Computed values

| Compound | Symmetry | Method | Remark | Result | expt. |
|---|---|---|---|---|---|
| C11H11N3O | #2 | HSE06 hybrid DFT | - | theoretical smallest direct gap 4.64 eV; theoretical band gap with SOC 4.56 eV | - |
| CsBiBeS3 | P21/m | HSE06 hybrid DFT | - | theoretical smallest direct gap 2.92 eV; theoretical band gap with SOC 2.02 eV; theoretical minimum direct band gap with spin-orbit coupling 2.16 eV | - |
| RbBe2P3O10 | #15 | r2SCAN meta-GGA | - | theoretical smallest direct gap 6.46 eV | - |
| Li2CoSn3O8 | #166 | HSE06 hybrid DFT | - | theoretical smallest direct gap 3.10 eV; theoretical band gap with SOC 3.02 eV | - |
| Sm3IrO7 | #6 | HSE06 hybrid DFT | 4f levels left out | theoretical smallest direct gap 1.58 eV | - |
| KPt2Te3 | #166 | HSE06 hybrid DFT | - | theoretical smallest direct gap 0.86 eV; theoretical band gap with SOC 0.69 eV; theoretical minimum direct band gap with spin-orbit coupling 0.69 eV | - |
| Pu2OCl3 | #12 | HSE06 hybrid DFT | - | theoretical smallest direct gap 0.13 eV | - |
| FrNiI3 | #194 | HSE06 hybrid DFT | - | theoretical smallest direct gap 2.63 eV; theoretical band gap with SOC 2.50 eV | - |
| ordered BaCd0.5Zn0.5OSe | #156 | HSE06 hybrid DFT | - | theoretical smallest direct gap 2.71 eV; theoretical band gap with SOC 2.58 eV; theoretical minimum direct band gap with spin-orbit coupling 2.58 eV | - |
| BaCu2S2 | #164 | HSE06 hybrid DFT | - | theoretical smallest direct gap 1.97 eV; theoretical band gap with SOC 1.83 eV | BaCu2S2 (α, Pnma): band gap 2.3 eV |
| BaIn2P2 | P21/m | HSE06 hybrid DFT | - | theoretical smallest direct gap 0.95 eV; theoretical band gap with SOC 0.95 eV | - |
| Cd2PdO4 | #55 | HSE06 hybrid DFT | - | theoretical smallest direct gap 2.11 eV; theoretical band gap with SOC 2.02 eV | - |
| BaCrO3 | #20 | HSE06 hybrid DFT | - | theoretical smallest direct gap 1.99 eV | - |
| Tl3MoBr2Cl6 | P-1 | HSE06 hybrid DFT | - | theoretical smallest direct gap 1.39 eV | - |
| KAuAt4O12 | #5 | r2SCAN meta-GGA | - | theoretical smallest direct gap 2.68 eV; theoretical band gap with SOC 1.69 eV; theoretical minimum direct band gap with spin-orbit coupling 1.86 eV | - |
| Tl2Ac2PaS6 | #12 | HSE06 hybrid DFT | - | theoretical smallest direct gap 2.30 eV | - |
| C8H7N3O3S | #2 | HSE06 hybrid DFT | - | theoretical smallest direct gap 4.12 eV; theoretical band gap with SOC 4.07 eV | - |
| NaInWF6 | #163 | HSE06 hybrid DFT | - | theoretical smallest direct gap 1.89 eV | - |
| C14H24Cl2N4O10 | P-1 | HSE06 hybrid DFT | - | theoretical smallest direct gap 5.23 eV; theoretical band gap with SOC 5.23 eV | - |
| KLaMo2O8 | #164 | r2SCAN meta-GGA | - | theoretical smallest direct gap 4.64 eV | - |
| Sr3ZnNb2O9 | #164 | HSE06 hybrid DFT | - | theoretical smallest direct gap 4.63 eV; theoretical band gap with SOC 4.32 eV | - |
| CoTh6Cl15 | #229 | HSE06 hybrid DFT | - | theoretical smallest direct gap 1.42 eV; theoretical band gap with SOC 1.16 eV; theoretical minimum direct band gap with spin-orbit coupling 1.16 eV | - |
| BiNi2BP2O10 | P21/m | HSE06 hybrid DFT | - | theoretical smallest direct gap 5.43 eV; theoretical band gap with SOC 5.27 eV | - |
| C4N5S3 | #2 | HSE06 hybrid DFT | - | theoretical smallest direct gap 1.26 eV | - |